Q: What does HSE06 + spin-orbit coupling give for anti-NiAs-type niobium(III) nitride?
A: The Seebeck coefficient S of the undoped material at 300 K is 7 μV/K, the Seebeck coefficient S of the undoped material at 600 K is 14 μV/K and the Seebeck coefficient S of the undoped material at 900 K is 20 μV/K.